DFT results

- Ag2Mg3Te4 (P-43m, #215): G0W0 with spin-orbit coupling calculated band gap 1.92 eV
- Cs3CuWSeS4 (P21/m, #11): r²SCAN+rVV10 magnetic moment 0.00 μB/atom